Within optB88-vdW//r²SCAN+rVV10, the reaction Mo(PhEt)2 → C16H19Mo* + H* (by C-H scission; Mo(PhEt)2 = bis(ethylbenzene)molybdenum) at a full inhibitor layer of 3-hexyne (bound by hexyne → C6H9* + ½ H2; 3.3 per nm²), less one molecule per cell, on Mo(110) (clean surface) (surface cell area 1.54 nm²) (remark: not checked against measurements) is found to have an activation barrier (from the adsorbed state) of 0.97 eV.

The reaction SiCl3* + H* → SiCl2* + HCl(g) (elimination from an adsorbed fragment; the group's Cl leaves with the other site's H, and its Si atom bonds to that site) at the two atoms of one dimer (Ge-SiCl3 and Ge-H) on Si(001)-(2×1) with all other surface sites capped by H (2.36 nm² supercell) was studied in HSE06-D3(BJ)//r²SCAN+rVV10 (remark: not checked against measurements), where its activation barrier equals 2.85 eV and its reverse barrier (from the adsorbed products) equals 0.94 eV.

The etch step (*Si)2(*SiH)SiCl + H2O(g) → (*Si)2SiCl(OH) + *SiH2 (H2O breaking the Si-Si dimer bond) on H-terminated Si(100)-(2×1) (one H per dimer atom) (cell area 1.18 nm²) was studied in r²SCAN+rVV10 (remark: this method missed its lab check on barriers), where its activation barrier (from the adsorbed state) equals 1.34 eV, its transition-state energy (relative to the separated reactants) equals 1.08 eV, its reverse barrier equals 1.98 eV and its overall barrier (largest rise from any state to a later one) equals 1.34 eV.

Within optB88-vdW//r²SCAN+rVV10, the reaction Ru(dmpd)2 → C14H21Ru* + H* (by C-H scission; Ru(dmpd)2 = bis(2,4-dimethylpentadienyl)ruthenium) on bare W(110) (1.13 nm² cell) (remark: r2SCAN+rVV10 missed its lab check on barriers; crowded by its periodic images; the adsorbed molecule has a nearly broken bond) is found to have an activation barrier (from the adsorbed state) of 0.50 eV.

The reaction BuSH → SBu* + H* (by S-H scission; BuSH = butanethiol) on bare Cu(111) (0.88 nm² cell) was studied in rev-vdW-DF2//r²SCAN+rVV10 (remark: r2SCAN+rVV10 missed its lab check on barriers), where its activation barrier (from the adsorbed state) equals 0.47 eV and its transition-state energy (relative to the separated reactants) equals -0.43 eV.

Within RPBE//r²SCAN+rVV10, the etch step (*O)2SiF2 + HF(g) + HF(g) → (*O)SiF3 + *OH + HF(g) (HF breaking the Si-O back bond, with a second HF as the proton's relay; once the site has reacted with 1 HF) on amorphous SiO2 with an OH coverage of 4.1 nm⁻² (initial Si site coordination: 2 F at 1.57/1.57 Å + 2 O at 1.61/1.61 Å, A_cell = 1.45 nm²) (remark: r2SCAN+rVV10 missed its lab check on barriers; one patch of a glass that a learned potential made; one site of one small amorphous model; the surface is metastable, as it has a lower form) is found to have an activation barrier (from the adsorbed state) of 1.47 eV, a transition-state energy (relative to the separated reactants) of 0.81 eV and a reverse barrier (from the adsorbed products) of 1.37 eV.

Within optB88-vdW//r²SCAN+rVV10, the reaction SiCl4 → SiCl3* + Cl* on amorphous Al2O3 with 7.2 OH per nm² (1.11 nm² cell) (remark: r2SCAN+rVV10 missed its lab check on barriers; a higher saddle may lie on the way; includes a surface proton's move; one patch of a glass that a learned potential made; other bonds change too; the slab has a lower form) is found to have an activation barrier (from the adsorbed state) of 0.23 eV.

The reaction O-H* + O-TiCl3* → (O)2TiCl2* + HCl (later ligand exchange; following O-H* + TiCl4 → O-TiCl3* + HCl; the grafted Ti is bonded to one O and one OH of the surface) on hydroxylated anatase TiO2(001) (4.7 terminal OH nm⁻²) (1.28 nm² supercell) was studied in r²SCAN+rVV10 (remark: this method missed its lab check on barriers), where its activation barrier equals 0.55 eV, its reverse barrier (from the adsorbed products) equals 0.33 eV and its overall barrier (largest rise from any state to a later one, desorption included) equals 0.55 eV.

Within r²SCAN+rVV10, the reaction N-AlMe2* + NH3 → N-AlMe(NH2)* + CH4 (co-reactant's ligand exchange; following N-H* + AlMe3 → N-AlMe2* + CH4; the grafted Al is bonded to one N and two NH2 of the surface) on (0001) surface of β-Si3N4 covered by 6.0 NH2 and 6.0 NH per nm² (1.50 nm² supercell) (remark: this method missed its lab check on barriers) is found to have an activation barrier (from the adsorbed state) of 1.67 eV, a transition-state energy (relative to the separated reactants) of 1.26 eV and a reverse barrier (from the adsorbed products) of 2.29 eV.

The etch step (*Ge)3GeH + HF(g) + H2O(g) → (*Ge)3GeF + H2(g) + H2O(g) (HF replacing H, with H2O as the proton's relay) on hydrogen-terminated germanium (111) with one Ge-H bond per top-layer atom (cell area 1.25 nm²) was studied in HSE06-D3(BJ)//r²SCAN+rVV10 with a ωB97M-V cluster correction (remark: r2SCAN+rVV10 missed its lab check on barriers), where its activation barrier (from the adsorbed state) equals 1.73 eV, its transition-state energy (relative to the separated reactants) equals 1.12 eV and its reverse barrier (from the adsorbed products) equals 1.78 eV.

The reaction O-H* + MoO2Cl2 → O-MoOCl2(OH)* on amorphous HfO2 with 6.7 OH/nm² (surface cell area 1.19 nm²) was studied in HSE06-D3(BJ)//r²SCAN+rVV10 (remark: r2SCAN+rVV10 missed its lab check on barriers; a higher saddle may lie on the way; one patch of a glass that a learned potential made), where its activation barrier (from the adsorbed state) equals 0.27 eV and its transition-state energy (relative to the separated reactants) equals -1.61 eV.

Within r²SCAN+rVV10, the reaction SiH4(g) → SiH3* + H* (dissociative adsorption; SiH3 goes to the C atom and H to the Si atom) at an atom of a step's edge and a top atom bonded to it (bare C and bare Si) on otherwise H-terminated 4H-SiC(0001) with bilayer steps (2.62 nm² supercell) (remark: this method missed its lab check on barriers) is found to have an activation barrier (from the adsorbed state) of 0.17 eV, a transition-state energy (relative to the separated reactants) of -0.29 eV and a reverse barrier of 2.36 eV.

The reaction C4H12NOSi* + H* → C4H13NOSi at a full inhibitor layer of bis(dimethylamino)dimethylsilane (bound by SiMe2(NMe2)2 + H* → SiC4H12N* + C2H7N; 2.3 per nm²) on hydroxylated monoclinic ZrO2(-111) with 4.5 bridging OH nm⁻² (surface cell area 1.33 nm²) was studied in ωB97M-V//r²SCAN+rVV10 (remark: r2SCAN+rVV10 missed its lab check on layers' densities and losses), where its activation barrier equals 0.86 eV, its reaction energy (to the adsorbed products) equals 0.81 eV, its reaction energy (to the separated products) equals 2.74 eV and its desorption energy of the gaseous product equals 1.92 eV.

Within r²SCAN+rVV10, the etch step *GaF + HF(g) → *GaF-F + H (on 1 N) (HF splitting its H-F bond) on GaN(0001), with three F for every four top Ga atoms (initial first coordination shell of one N: four Ga neighbors at 1.95, 1.95, 1.95, 1.97 Å, in-plane cell area 1.05 nm²) (remark: not checked against measurements; a higher saddle may lie on the way; a lower path may exist; the polar slab has an unscreened field; the saddle covers only a later part of the step) is found to have an activation barrier (from the adsorbed state) of 1.35 eV and a transition-state energy (relative to the separated reactants) of 0.04 eV.

Within r²SCAN+rVV10, the reaction Si-C + H2O → Si-OH + H-C of one molecule with one Si-C bond in a-SiBCN (8 at.% H, Si28B24N54C8H10 supercell) (reaction at the bond whose TS lies lowest of those examined) (remark: barely checked against measurements; the glass is a bond-switching model; this glass's gap and easiest reactions may be those of defects; probably about 0.2 eV too low, to judge by coupled cluster on molecules; the molecule may have easier ways to react; a higher saddle may lie on the way) is found to have an activation barrier (from the molecule's lowest state beside the bond) of 0.37 eV.

The etch step NF3(g) → F (on 1 Si) + NF2 (on 1 Si) (NF3 breaking its N-F bond) on adsorbate-free NiSi(010) (space group Pnma, shortest lattice parameter b) (1.13 nm² supercell) was studied in RPBE//r²SCAN+rVV10 (remark: not checked against measurements; the surface is metastable, as it has a lower form), where its activation barrier (from the adsorbed state) equals 0.09 eV, its transition-state energy (relative to the separated reactants) equals 0.37 eV, its reverse barrier equals 4.00 eV and its overall barrier (largest rise from any state to a later one) equals 0.37 eV.

The reaction FC6H4NH2 → C6H5FN* + H* (by C-H scission) on Ru(0001) (clean surface) (surface cell area 1.01 nm²) was studied in optB88-vdW//r²SCAN+rVV10 (remark: r2SCAN+rVV10 missed its lab check on barriers), where its activation barrier (from the adsorbed state) equals 0.94 eV and its transition-state energy (relative to the separated reactants) equals -1.68 eV.

Within rev-vdW-DF2//r²SCAN+rVV10, the reaction Mo(MeCp)(CO)2(NO) → Mo(MeCp)(CO)(NO)* + CO (Mo(MeCp)(CO)2(NO) = dicarbonyl(methylcyclopentadienyl)(nitrosyl)molybdenum) on AlN(0001), with NH2 on three in four of the top Al atoms and NH3 on the rest (1.00 nm² cell) (remark: r2SCAN+rVV10 missed its lab check on barriers; the polar slab has an unscreened field) is found to have an activation barrier (from the adsorbed state) of 1.74 eV and a transition-state energy (relative to the separated reactants) of 1.14 eV.

Within r²SCAN on r²SCAN+rVV10 geometries, the reaction Si-O + NH3 → Si-NH2 + H-O of one molecule with one Si-O bond in amorphous porous organosilicate (SiCOH) with a 2:3 molar ratio of methyl groups to silicon (Si27C18O45H54 structural model) (reaction at the bond whose TS lies lowest of those examined) (remark: barely checked against measurements; the glass is a bond-switching model; probably about 0.2 eV too low, to judge by coupled cluster on molecules) is found to have an activation barrier (from the molecule's lowest state beside the bond) of 1.07 eV.

The reaction Mg-O + H2O → Mg-OH + H-O of one molecule with one Mg-O bond in amorphous MgSiO3 (at one 1.99 Å bond picked as typical, with the attacked Mg bonded to 5 O, and the leaving O to 1 Si and 2 Mg at angles of 121° and 145° to the bond) was studied in rev-vdW-DF2 on r²SCAN+rVV10 geometries (remark: barely checked against measurements; a learned potential made the glass; other bonds change too; probably about 0.2 eV too low, to judge by coupled cluster on molecules; the search is unsure in glasses with a metal; includes the molecule's move from another atom, where it may react more easily; the attacked bond doesn't fully break; the product is barely a minimum), where its activation barrier (from the molecule's lowest state beside the bond) equals 0.88 eV.